Relaxed structures from a DFT study of interstitial O near the interface of amorphous Al2O3 on amorphous In3GaZn2O8

They can include metastable forms and reference structures, such as a clean host or a free molecule. Learned potentials proposed many of the starting structures, and made any amorphous part.

A periodic cell (Al52Ga10In30O159Zn20, charge -1, net moment 1 μB), relaxed in r2SCAN:
271
Lattice="11 0 0 0 11 0 0 0 26.1985" pbc="T T T"
In 8.362 3.632 0.262
O 7.401 9.463 0.299
In 2.781 3.552 0.425
O 5.452 7.142 0.376
Zn 3.478 0.401 0.754
Ga 5.743 5.3 0.993
O 9.388 5.282 1.006
O 6.035 3.248 1.093
In 3.447 7.485 1.073
O 1.293 7.75 1.059
O 10.275 10.809 1.149
In 9.175 9.051 1.229
Zn 6.734 10.957 1.25
O 3.864 5.18 1.374
In 0.314 5.929 1.395
Zn 0.101 2.636 1.663
O 3.202 9.73 1.722
O 9.199 2.455 1.775
Zn 1.211 9.833 1.809
O 3.362 2.11 2.019
O 1.101 4.124 2.356
O 0.901 1.012 2.573
O 9.148 7.577 2.604
O 5.545 0.168 2.731
O 6.531 5.721 2.701
Zn 8.482 5.724 2.665
O 8.356 10.569 2.715
In 5.354 2.293 2.795
Ga 10.124 0.244 3.064
O 3.841 7.3 3.124
Zn 3.973 5.225 3.364
Ga 2.321 1.652 3.531
O 0.07 9.579 3.54
Zn 8.796 2.791 3.605
O 0.475 6.627 3.602
In 4.147 9.547 3.596
O 7.081 2.062 3.99
O 9.391 4.562 4.062
Ga 10.103 7.847 4.166
O 4.655 3.642 4.261
Zn 2.215 7.216 4.272
O 5.97 8.921 4.344
In 0.592 4.543 4.352
In 7.11 10.69 4.36
O 3.224 0.329 4.465
O 9.918 1.412 4.496
In 6.391 6.897 4.567
O 1.736 2.704 4.943
O 2.588 5.402 4.858
O 8.472 7.159 5.168
Zn 1.089 9.686 5.236
O 2.831 8.759 5.253
In 6.268 2.918 5.695
O 6.809 5.017 5.737
O 8.631 10.153 5.806
O 10.81 8.215 5.914
Zn 4.198 0.542 6.098
O 6.21 0.574 6.058
In 8.918 5.068 6.101
In 3.135 3.975 6.175
O 0.068 4.925 6.34
O 5.116 6.941 6.301
In 9.211 1.039 6.439
Zn 1.199 1.654 6.519
O 4.444 2.425 6.637
O 8.145 2.963 6.745
O 1.038 10.737 6.846
Zn 0.372 6.659 7.041
In 8.826 8.413 6.963
In 3.845 8.288 7.121
O 10.61 2.137 7.438
Zn 5.836 5.533 7.361
O 4.257 10.319 7.644
O 9.373 6.465 7.738
O 2.088 2.906 7.752
O 1.766 7.803 7.881
In 6.427 10.781 8.024
O 4.148 4.755 8.104
O 7.138 8.772 8.161
Ga 0.901 9.502 8.18
O 8.375 0.607 8.377
In 3.976 2.585 8.718
In 7.793 2.768 8.848
O 10.158 9.183 8.825
O 5.942 1.748 8.892
O 6.818 4.828 8.918
In 0.37 3.086 9.117
Zn 8.611 5.614 9.295
O 4.336 8.069 9.286
O 9.433 3.863 9.719
Zn 2.297 7.52 9.82
O 1.769 9.701 9.816
In 3.906 10.134 9.866
O 3.227 1.117 10.004
In 4.836 5.197 10.085
In 6.556 8.251 10.101
In 9.274 0.052 10.152
O 6.015 10.323 10.248
O 10.833 1.371 10.329
O 1.859 3.741 10.401
Ga 10.174 8.049 10.356
O 8.515 7.208 10.46
O 0.554 6.912 10.629
Zn 1.462 0.462 10.669
O 4.646 3.241 10.726
Zn 5.965 1.575 10.902
O 7.964 1.638 10.882
O 3.21 6.298 11.061
O 6.03 6.463 11.198
O 9.868 9.521 11.53
Ga 3.02 2.727 11.579
In 9.258 2.899 11.867
In 1.451 5.299 11.859
O 3.713 9.518 12.003
Zn 7.915 6.326 12.155
O 2.088 1.28 12.324
In 4.489 7.463 12.299
O 10.873 3.963 12.421
O 7.966 4.477 12.583
O 6.275 8.607 12.568
O 5.268 1.248 12.68
Zn 5.494 10.364 12.751
O 2.921 4.059 12.859
O 10.039 1.376 13.316
Ga 9.932 8.953 13.302
O 8.699 7.553 13.485
Ga 0.858 1.415 13.644
In 2.457 9.438 13.645
O 0.629 8.344 13.713
O 0.915 5.641 13.999
O 3.418 7.493 13.998
Ga 5.881 2.04 14.198
O 5.691 3.881 14.236
Al 10.985 4.185 14.153
Al 7.543 4.173 14.272
O 7.702 2.369 14.447
Zn 3.848 4.449 14.395
In 7.129 8.495 14.538
O 6.338 10.431 14.622
O 1.318 10.908 14.586
O 0.965 2.862 14.765
O 9.419 9.9 14.821
Al 0.764 7.062 14.939
O 9.452 4.463 14.991
In 9.156 1.058 15.229
O 7.288 5.659 15.333
O 3.096 9.358 15.69
O 10.219 7.213 15.837
O 5.243 1.545 15.922
O 4.063 5.741 15.908
Al 8.977 5.933 15.928
Al 3.66 7.609 15.851
O 5.644 7.638 15.896
Al 6.146 0.033 16.25
O 1.942 6.873 16.198
O 3.025 3.512 16.319
Al 9.78 8.919 16.302
Al 1.849 10.481 16.283
Al 5.785 5.804 16.383
Al 1.262 2.63 16.548
O 8.089 8.417 16.584
O 10.415 2.044 16.697
Al 2.391 5.195 16.715
O 7.82 0.356 16.77
O 2.089 1.11 16.857
O 0.308 9.657 16.928
Al 4.535 2.814 16.993
O 0.664 4.33 17.031
O 5.737 4.132 17.232
O 5.517 9.81 17.331
Al 9.784 3.557 17.397
O 8.886 5.123 17.494
Al 6.543 8.248 17.452
O 8.047 2.831 17.774
O 3.913 7.729 17.852
O 6.631 6.366 17.953
Al 7.285 4.4 18.103
O 2.601 10.2 18.158
Al 7.886 1.186 18.336
Al 4.126 9.4 18.33
O 4.184 1.958 18.483
O 2.588 5.316 18.468
Al 2.508 1.075 18.718
O 1.429 2.579 18.718
Al 0.882 9.56 18.674
Al 2.841 6.956 19.029
Al 1.145 4.367 19.073
O 1.385 7.927 19.148
O 6.449 0.586 19.181
O 10.172 3.463 19.185
O 6.863 8.539 19.193
O 9.332 0.84 19.3
O 10.194 9.053 19.27
O 0.828 0.226 19.441
O 0.033 5.697 19.444
Al 10.876 1.83 19.468
Al 7.23 6.836 19.653
O 7.551 4.61 19.86
Al 10.69 7.388 19.875
Al 5.012 1.442 20.005
Al 9.439 4.996 20.004
O 8.931 6.77 20.003
O 4.545 9.489 20.042
Al 9.471 10.329 20.23
Al 6.33 9.926 20.285
O 3.264 0.847 20.471
O 3.579 6.736 20.628
O 1.883 4.276 20.852
O 6.059 6.291 20.864
O 5.925 2.743 20.966
O 7.95 10.246 21.031
O 0.449 1.927 21.178
Al 6.205 4.542 21.265
Al 1.041 0.214 21.36
O 5.524 0.282 21.441
O 2.01 9.717 21.36
Al 3.74 10.315 21.536
Al 2.99 5.414 21.624
O 0.194 7.352 21.565
O 10.45 10.469 21.641
O 9.791 4.671 21.723
Al 5.005 7.454 21.716
O 6.253 8.719 21.901
Al 1.389 3.071 22.048
Al 6.514 1.565 22.237
O 4.441 4.507 22.164
Al 1.713 8.132 22.283
O 3.661 8.458 22.522
Al 0.158 5.777 22.599
Al 7.618 9.528 22.607
O 8.179 2.142 22.687
O 7.179 4.73 22.832
O 1.988 6.306 22.759
Al 8.765 3.874 22.915
O 2.778 2.448 22.973
O 1.065 0.398 23.241
O 0.685 4.042 23.295
O 9.098 8.98 23.34
Al 10.634 10.101 23.348
Al 4.244 3.285 23.434
O 3.834 10.924 23.406
O 5.188 6.703 23.529
O 7.06 10.984 23.594
O 5.548 2.074 23.668
O 0.799 8.762 23.73
O 10.132 6.154 23.943
Al 2.519 0.96 23.975
Al 6.633 5.846 24.134
Al 8.36 1.185 24.218
Al 4.137 8.012 24.155
Al 9.35 7.583 24.415
Al 5.347 10.926 24.353
O 9.806 0.244 24.549
O 9.371 3.605 24.549
O 7.585 7.274 24.694
O 5.335 9.179 24.767
Al 0.102 3.793 24.923
O 4.362 3.63 25.162
O 2.838 7.885 25.274
O 7.503 1.925 25.54
Al 1.102 8.501 25.501
O 2.691 1.548 25.609
Al 5.76 2.485 25.613
O 6.749 4.877 25.606
Al 6.491 8.246 25.717
O 10.239 8.222 25.794
Al 10.993 0.502 25.882
O 0.178 2.257 25.907
O 1.261 10.252 25.926
O 5.285 0.712 25.982
O 1.168 4.756 25.955

A periodic cell (Al52Ga10In30O159Zn20), relaxed in HSE06:
271
Lattice="11 0 0 0 11 0 0 0 26.1985" pbc="T T T"
O 0.294 10.054 0.238
O 7.493 9.44 0.299
In 8.199 3.526 0.399
O 5.372 7.116 0.366
In 2.542 3.734 0.638
Zn 6.876 0.214 0.794
Zn 3.569 0.326 0.762
O 9.177 5.185 1.008
Ga 5.677 5.288 0.983
O 5.992 3.235 1.113
In 3.389 7.448 1.129
O 1.256 7.706 1.15
In 9.367 9.092 1.09
O 3.818 5.206 1.415
In 0.055 5.993 1.428
Zn 0.035 2.393 1.631
O 9.163 2.269 1.705
O 3.24 9.663 1.753
O 3.281 2.03 1.908
Zn 1.304 9.72 1.968
O 1.017 3.966 2.278
O 5.828 0.138 2.43
O 9.45 7.481 2.401
O 0.851 0.789 2.594
O 8.845 10.499 2.591
In 5.351 2.141 2.748
O 6.477 5.747 2.672
Zn 8.419 5.735 2.716
O 3.908 7.262 3.151
Zn 4.117 5.168 3.414
Ga 10.307 0.081 3.529
Ga 2.339 1.544 3.484
Zn 8.863 2.717 3.539
O 0.561 6.496 3.615
O 0.231 9.435 3.648
In 4.236 9.454 3.587
O 7.147 1.966 3.938
O 9.412 4.511 4.012
Ga 10.19 7.725 4.113
O 4.736 3.506 4.156
O 6.117 8.943 4.181
In 7.242 10.712 4.156
O 3.504 0.346 4.299
In 0.635 4.43 4.313
Zn 2.306 7.092 4.31
O 10.02 1.491 4.618
In 6.407 6.918 4.575
O 2.663 5.26 4.833
O 1.761 2.582 4.894
O 8.517 7.152 4.991
O 2.923 8.695 5.23
Zn 1.165 9.483 5.402
In 6.292 2.887 5.608
O 8.81 10.186 5.592
O 6.835 5.006 5.653
O 10.816 8.096 5.894
O 6.336 0.508 5.993
Zn 4.314 0.52 6.051
In 8.94 4.987 6.051
In 3.088 3.899 6.248
O 0.093 4.866 6.279
O 5.15 6.949 6.26
In 9.14 1.061 6.491
Zn 1.148 1.598 6.537
O 4.498 2.409 6.606
O 8.092 2.961 6.746
In 8.865 8.415 6.831
O 1.143 10.662 6.879
Zn 0.351 6.58 7.074
In 3.876 8.261 7.124
Zn 5.845 5.477 7.301
O 10.581 2.058 7.495
O 9.324 6.417 7.632
O 4.311 10.29 7.596
O 2.11 2.825 7.769
O 1.768 7.769 7.864
O 7.165 8.748 7.964
In 6.433 10.763 8.003
O 4.152 4.721 8.074
Ga 0.919 9.476 8.237
O 8.353 0.565 8.404
In 3.996 2.53 8.705
O 10.169 9.146 8.794
O 5.95 1.721 8.928
In 7.771 2.785 8.852
O 6.806 4.828 8.905
In 0.351 3.007 9.127
O 4.369 8.023 9.211
Zn 8.62 5.597 9.251
O 9.42 3.845 9.72
Zn 2.239 7.522 9.821
O 1.823 9.64 9.844
In 6.543 8.142 9.863
In 3.961 10.085 9.861
O 3.288 1.038 9.965
In 4.779 5.226 10.039
In 9.26 0.098 10.196
O 6.073 10.169 10.173
O 10.888 1.295 10.331
Ga 10.12 8.069 10.348
O 1.781 3.786 10.402
O 8.475 7.203 10.405
O 0.489 6.92 10.628
Zn 1.546 0.448 10.674
O 4.58 3.273 10.706
Zn 5.94 1.655 10.926
O 7.963 1.691 10.895
O 3.176 6.337 11.048
O 5.976 6.514 11.128
O 9.817 9.527 11.527
Ga 2.956 2.853 11.587
In 9.193 2.979 11.909
In 1.381 5.354 11.855
O 3.717 9.536 12.022
Zn 7.832 6.435 12.163
O 2.104 1.373 12.31
In 4.459 7.479 12.302
O 10.829 3.999 12.444
O 7.95 4.574 12.641
O 5.346 1.223 12.688
O 6.21 8.535 12.73
Zn 5.519 10.332 12.794
O 2.897 4.18 12.853
O 10.044 1.427 13.324
Ga 9.916 8.985 13.315
O 8.685 7.604 13.511
Ga 0.864 1.469 13.625
O 0.623 8.415 13.748
In 2.471 9.462 13.684
O 0.843 5.713 13.979
O 3.401 7.534 14.024
Ga 5.906 2.037 14.207
Al 10.959 4.238 14.168
O 5.665 3.882 14.258
Al 7.495 4.218 14.304
O 7.715 2.423 14.443
Zn 3.827 4.473 14.418
In 7.119 8.523 14.604
O 1.379 10.986 14.589
O 0.976 2.925 14.744
O 6.373 10.478 14.666
O 9.434 9.953 14.835
Al 0.749 7.111 14.953
O 9.474 4.482 15.102
In 9.159 1.1 15.221
O 7.287 5.689 15.38
O 3.066 9.386 15.746
O 5.261 1.576 15.929
O 4.051 5.784 15.943
O 10.206 7.27 15.861
Al 3.633 7.637 15.878
O 5.622 7.675 15.949
Al 8.976 5.984 15.97
O 1.919 6.885 16.215
Al 6.168 0.071 16.291
O 3.03 3.558 16.314
Al 9.769 8.976 16.312
Al 1.836 10.547 16.305
Al 5.769 5.861 16.413
Al 1.254 2.679 16.507
O 8.078 8.473 16.618
O 10.42 2.09 16.675
O 7.849 0.416 16.78
Al 2.404 5.234 16.765
O 2.067 1.18 16.896
Al 4.556 2.868 16.965
O 0.292 9.723 16.956
O 0.687 4.35 17.067
O 5.744 4.183 17.226
Al 9.787 3.608 17.355
O 5.502 9.845 17.353
Al 6.528 8.283 17.489
O 8.909 5.194 17.555
O 8.059 2.901 17.778
O 3.856 7.765 17.911
O 6.624 6.408 17.971
Al 7.282 4.468 18.092
O 2.571 10.287 18.194
Al 7.911 1.253 18.335
Al 4.084 9.447 18.32
O 4.221 2.037 18.457
O 2.558 5.359 18.527
Al 2.546 1.175 18.734
Al 0.855 9.634 18.698
O 1.442 2.619 18.838
O 6.471 0.614 19.134
Al 1.083 4.411 19.076
Al 2.789 7.003 19.099
O 10.203 3.524 19.154
O 6.805 8.556 19.232
O 1.377 8.033 19.26
O 10.172 9.11 19.297
O 9.321 0.907 19.353
Al 10.878 1.885 19.517
O 0.024 5.79 19.452
O 0.781 0.246 19.558
Al 7.195 6.852 19.694
O 7.529 4.729 19.837
Al 9.412 5.069 19.91
Al 10.667 7.464 19.931
Al 5.097 1.54 19.958
O 8.911 6.842 20.041
O 4.499 9.571 20.041
Al 9.437 10.373 20.248
Al 6.298 9.981 20.267
O 3.328 0.981 20.428
O 3.482 6.74 20.724
O 6.035 2.793 20.904
O 6 6.341 20.906
O 1.774 4.377 20.974
O 7.92 10.206 21.037
O 0.385 1.95 21.267
Al 6.242 4.572 21.27
O 5.564 0.393 21.393
Al 3.769 10.524 21.427
Al 0.897 0.246 21.454
O 9.78 4.646 21.598
Al 3.095 5.316 21.635
O 2.03 9.9 21.554
O 0.152 7.436 21.654
O 10.356 10.446 21.733
Al 4.922 7.477 21.802
O 6.099 8.818 21.962
Al 1.285 3.132 22.126
O 4.519 4.406 22.124
Al 6.515 1.681 22.284
Al 1.641 8.284 22.431
Al 10.953 5.755 22.516
Al 7.499 9.602 22.628
O 8.169 2.279 22.717
O 3.483 8.318 22.665
O 7.199 4.809 22.818
O 2.675 2.446 23.035
Al 8.827 4.08 22.995
O 1.562 6.45 23.144
O 0.463 4.046 23.34
O 2.735 5.663 23.348
O 3.928 10.95 23.259
O 0.928 0.481 23.43
Al 10.366 10.046 23.428
Al 4.106 3.364 23.503
O 8.913 8.92 23.454
O 7.005 0.085 23.575
O 5.185 6.723 23.556
O 5.54 2.321 23.679
O 9.649 5.896 23.73
Al 2.58 0.855 23.852
O 0.676 8.909 23.89
Al 6.55 5.799 24.134
Al 8.485 1.491 24.284
Al 4.066 7.931 24.259
Al 5.351 10.855 24.308
Al 9.167 7.406 24.407
O 9.771 0.316 24.606
O 9.287 3.349 24.657
O 5.298 9.151 24.823
O 7.485 7.14 24.855
Al 0.022 3.795 25
O 3.973 3.368 25.291
Al 0.49 0.572 25.362
O 2.74 8.003 25.377
O 2.306 0.546 25.528
O 6.448 4.661 25.488
Al 5.641 2.577 25.569
Al 0.936 8.403 25.627
O 7.401 1.789 25.663
O 5.141 0.763 25.832
O 10.188 7.779 25.777
Al 6.466 8.241 25.797
O 0.446 2.289 25.875
O 0.955 4.906 25.994

A periodic cell (Al52Ga10In30O159Zn20, charge -1, net moment 1 μB), relaxed in HSE06:
271
Lattice="11 0 0 0 11 0 0 0 26.1985" pbc="T T T"
O 0.249 10.285 0.199
In 8.29 3.497 0.298
O 7.497 9.466 0.278
O 5.502 7.064 0.388
In 2.571 3.686 0.637
Zn 3.498 0.316 0.694
Zn 6.782 0.195 0.791
O 9.244 5.189 0.945
Ga 5.723 5.232 1.009
O 6.024 3.217 1.118
In 10.949 6.427 1.141
In 3.487 7.447 1.137
O 1.368 8.006 1.082
In 9.396 9.291 1.092
O 3.854 5.188 1.416
Zn 10.989 2.414 1.582
O 9.119 2.297 1.733
O 3.31 9.678 1.778
O 3.404 1.979 1.858
Zn 1.349 9.861 1.985
O 9.428 7.57 2.381
O 5.863 0.126 2.479
O 1.339 3.482 2.481
O 0.856 0.777 2.596
Zn 8.488 5.735 2.647
O 8.85 10.571 2.642
O 6.548 5.722 2.679
In 5.352 2.136 2.763
O 3.98 7.253 3.158
Ga 2.282 1.772 3.396
Zn 4.092 5.168 3.411
O 0.598 6.517 3.458
Ga 10.339 0.12 3.558
Zn 8.848 2.741 3.552
In 4.267 9.573 3.596
O 0.226 9.453 3.654
O 7.14 1.991 3.966
O 9.451 4.532 3.974
Ga 10.218 7.734 4.069
O 4.72 3.525 4.168
In 0.652 4.474 4.24
Zn 2.325 7.134 4.236
O 6.117 8.967 4.228
In 7.256 10.729 4.175
O 3.475 0.467 4.266
In 6.397 6.923 4.523
O 10.028 1.529 4.641
O 2.645 5.31 4.839
O 1.767 2.615 4.983
O 8.528 7.156 4.972
O 2.936 8.728 5.197
Zn 1.175 9.504 5.384
In 6.286 2.917 5.616
O 8.816 10.204 5.616
O 6.845 5.022 5.651
O 10.835 8.084 5.858
O 6.316 0.525 5.993
Zn 4.28 0.569 6.016
In 8.95 5.027 6.007
In 3.065 3.906 6.231
O 0.091 4.895 6.224
O 5.17 6.969 6.251
In 9.144 1.085 6.495
Zn 1.154 1.602 6.547
O 4.502 2.442 6.625
O 8.103 2.98 6.747
In 8.861 8.41 6.789
O 1.153 10.662 6.879
Zn 0.373 6.586 7.043
In 3.886 8.287 7.086
Zn 5.842 5.494 7.288
O 10.593 2.013 7.548
O 9.339 6.438 7.622
O 4.297 10.319 7.584
O 2.109 2.847 7.797
O 1.774 7.779 7.855
O 7.178 8.764 7.957
In 6.422 10.776 7.981
O 4.155 4.745 8.081
Ga 0.928 9.482 8.233
O 8.341 0.573 8.396
In 3.996 2.553 8.709
In 7.773 2.789 8.842
O 10.179 9.176 8.812
O 5.949 1.73 8.93
O 6.813 4.838 8.899
In 0.366 3.009 9.141
Zn 8.63 5.603 9.224
O 4.363 8.041 9.193
O 9.427 3.85 9.71
Zn 2.269 7.518 9.797
In 6.547 8.152 9.841
O 1.83 9.655 9.842
In 3.959 10.101 9.843
O 3.291 1.061 9.99
In 4.808 5.223 10.033
In 9.283 0.084 10.159
O 6.064 10.174 10.168
Ga 10.137 8.068 10.344
O 10.883 1.312 10.377
O 1.809 3.779 10.408
O 8.491 7.206 10.394
O 0.514 6.926 10.622
Zn 1.545 0.451 10.684
O 4.603 3.278 10.718
Zn 5.955 1.649 10.922
O 7.974 1.671 10.883
O 3.195 6.334 11.043
O 5.989 6.531 11.114
O 9.833 9.523 11.529
Ga 2.978 2.832 11.587
In 1.407 5.349 11.841
In 9.212 2.964 11.873
O 3.714 9.532 12.026
Zn 7.845 6.416 12.136
O 2.114 1.361 12.328
In 4.467 7.483 12.292
O 10.849 3.984 12.403
O 7.927 4.545 12.584
O 5.352 1.22 12.688
O 6.209 8.537 12.733
Zn 5.518 10.331 12.797
O 2.902 4.16 12.859
O 10.044 1.428 13.336
Ga 9.916 8.972 13.309
O 8.684 7.591 13.497
Ga 0.863 1.451 13.631
In 2.469 9.436 13.683
O 0.621 8.393 13.755
O 0.855 5.692 13.966
O 3.415 7.502 14.025
Al 10.958 4.219 14.123
Ga 5.904 2.045 14.206
O 5.675 3.887 14.254
Al 7.528 4.215 14.271
O 7.71 2.415 14.45
Zn 3.842 4.494 14.404
In 7.115 8.496 14.601
O 1.372 10.961 14.591
O 6.371 10.453 14.673
O 0.954 2.913 14.751
O 9.44 9.937 14.834
Al 0.745 7.081 14.949
O 9.437 4.505 14.96
In 9.149 1.092 15.221
O 7.281 5.683 15.36
O 3.049 9.35 15.743
O 5.256 1.56 15.922
Al 8.981 5.934 15.933
O 10.198 7.239 15.854
Al 3.633 7.604 15.882
O 4.054 5.75 15.961
O 5.623 7.647 15.958
O 1.913 6.841 16.214
Al 6.164 0.055 16.292
O 3.01 3.527 16.328
Al 9.765 8.947 16.303
Al 1.82 10.51 16.307
Al 5.782 5.825 16.413
Al 1.226 2.652 16.512
O 8.074 8.47 16.614
O 10.395 2.08 16.689
O 7.845 0.399 16.784
Al 2.386 5.192 16.78
O 2.026 1.143 16.904
Al 4.548 2.848 16.961
O 0.282 9.684 16.967
O 0.663 4.304 17.116
O 5.757 4.148 17.236
O 5.498 9.827 17.358
Al 9.799 3.558 17.474
O 8.91 5.127 17.503
Al 6.531 8.262 17.485
O 8.069 2.857 17.848
O 3.856 7.743 17.896
O 6.647 6.372 17.972
Al 7.299 4.433 18.113
O 2.564 10.244 18.194
Al 4.088 9.419 18.335
Al 7.922 1.202 18.355
O 4.193 1.99 18.432
O 2.55 5.323 18.537
Al 2.523 1.123 18.734
Al 0.849 9.585 18.71
O 1.414 2.56 18.868
O 6.47 0.59 19.14
Al 2.8 6.971 19.084
Al 1.11 4.357 19.151
O 6.824 8.526 19.225
O 10.184 3.479 19.268
O 1.376 7.981 19.258
O 10.177 9.057 19.317
O 9.33 0.854 19.378
O 0.027 5.728 19.529
O 0.782 0.19 19.593
Al 10.881 1.833 19.59
Al 7.211 6.821 19.687
Al 5.054 1.482 19.924
O 7.543 4.68 19.87
Al 10.679 7.418 19.976
Al 9.426 5.035 20.056
O 8.914 6.8 20.077
O 4.517 9.515 20.056
Al 6.319 9.934 20.291
Al 9.465 10.323 20.281
O 3.335 0.897 20.402
O 3.521 6.725 20.679
O 5.879 2.815 20.894
O 5.982 6.307 20.862
O 1.795 4.252 20.96
O 7.943 10.161 21.056
O 0.378 1.882 21.339
Al 6.132 4.573 21.26
O 5.582 0.358 21.371
Al 0.911 0.18 21.495
Al 3.765 10.457 21.459
O 2.037 9.841 21.593
Al 2.922 5.411 21.676
O 0.148 7.402 21.687
O 9.77 4.686 21.776
Al 4.93 7.455 21.754
O 10.377 10.382 21.765
O 6.161 8.743 21.937
Al 6.407 1.689 22.223
Al 1.344 3.035 22.184
O 4.315 4.463 22.237
Al 1.702 8.142 22.439
Al 0.171 5.75 22.622
O 3.581 8.36 22.644
Al 7.561 9.492 22.635
O 8.098 2.134 22.666
O 7.143 4.743 22.762
O 1.936 6.297 22.815
Al 8.683 3.852 22.886
O 2.682 2.239 23.046
O 3.989 10.959 23.235
O 0.679 4.059 23.399
O 0.889 0.362 23.536
Al 4.05 3.238 23.495
O 5.178 6.641 23.513
O 8.985 8.852 23.469
Al 10.456 9.985 23.475
O 6.998 10.955 23.607
O 5.556 2.318 23.655
O 0.728 8.764 23.902
Al 2.566 0.618 24.033
Al 6.552 5.733 24.123
O 10.222 5.992 24.093
Al 8.25 1.188 24.2
Al 4.159 7.898 24.231
Al 5.337 10.768 24.339
O 9.68 0.28 24.54
O 9.174 3.645 24.543
Al 9.313 7.4 24.496
O 7.57 7.058 24.776
O 5.39 9.066 24.81
Al 10.875 4.182 24.966
Al 0.292 0.821 25.335
O 3.992 3.41 25.263
O 2.869 7.686 25.337
O 2.652 10.165 25.297
O 6.448 4.596 25.465
O 7.395 1.768 25.621
Al 5.657 2.624 25.561
Al 1.366 8.819 25.594
O 2.109 1.222 25.658
O 5.122 0.763 25.8
O 0.016 2.502 25.817
Al 6.579 8.172 25.788
O 10.117 7.902 25.942
O 0.974 4.947 26.183
